Calculated properties

HSE06 predicts that vanadium (V, which isn't a vacancy) on C's site in C in Fd-3m (charge -1, spin 1, about Td symmetry, nucleus: C with 3 C at 1.49 Å and 1 V at 1.82 Å, 1.82 Å from the atom with the most spin, mean of 4 alike) has a ¹³C hyperfine tensor eigenvalue with the smallest absolute value of -12.9 MHz, a principal ¹³C hyperfine coupling constant of intermediate magnitude of -14.5 MHz, a principal ¹³C hyperfine coupling constant of largest magnitude of -14.5 MHz and a core spin-polarisation contribution to the ¹³C Fermi contact term of 3.30 MHz.